Computed values

| Compound | Case | Theory | Remark | Electron binding energy of occupied level 8, numbered downward from the highest with degenerate levels taken together [eV] | Electron binding energy of occupied level 9, numbered downward from the highest with degenerate levels taken together [eV] | Electron binding energy of occupied level 10, numbered downward from the highest with degenerate levels taken together [eV] | Electron binding energy of occupied level 11, numbered downward from the highest with degenerate levels taken together [eV] | Electron binding energy of occupied level 12, numbered downward from the highest with degenerate levels taken together [eV] | Electron binding energy of occupied level 13, numbered downward from the highest with degenerate levels taken together [eV] |
|---|---|---|---|---|---|---|---|---|---|
| gaseous Sn(SMe)4 | name: tetrakis(methanethiolato)tin | G0W0@ωB97X-D3(BJ)//ωB97X-D3(BJ) | not checked against measurements | 14.8 | 15.2 | 16.0 | 20.1 | 20.8 | 24.0 |